Calculated properties

Calculations on Be [#194] (under uniaxial tension along [10-10], all other stress components relaxed) with r²SCAN yield a length of the most stretched Be–Be bond at 27.5% tensile strain of 2.737 Å.